When Mn2AcLiH8 (space group R-3, No. 148) is calculated with r²SCAN, the computed band gap is 1.30 eV.

We ran HSE on half-Heusler BiNiY and found that its computed band gap is 0.31 eV.

When PtRh2Ni (space group I-4m2, No. 119) is calculated with r²SCAN, the computed band gap is 0.00 eV.

When Sc2NS (space group P63/mmc, No. 194) is calculated with HSE, the computed band gap is 0.00 eV.